Simulation summary

1. RuV2O6 in P42/mnm, #136: r²SCAN+U average volume per atom 10.1 Å³ per atom
2. NaCo2O4 in P21/m: r²SCAN+U volumetric mass density 4.52 g/cm^3, energy relative to competing phases -8 meV atom⁻¹
3. PbMn3O4 in I-42m, #121: r²SCAN+U (remark: the magnetic order is undecided) maximum local magnetic moment 4.02 μB, μ_0M 0.00 T, lowest energy among non-FM spin configurations, referenced to FM -114 meV per magnetic atom
4. KAlSiS4 in I-4: DFT-HSE06 formation enthalpy -1.09 eV/atom